Compound & System & Method & Minimum Nb-Mo distance from the solute [Å] & Bader charge of the niobium solute [e] & Voronoi volume of the Nb solute [Å^3] \\
\hline
Nb at the Σ13 (431)[-111] symmetric tilt grain boundary in bcc Mo & most stable site, one solute atom per 1.01 nm² & DFT-r2SCAN & 2.71 & 0.78 & 18.2 \\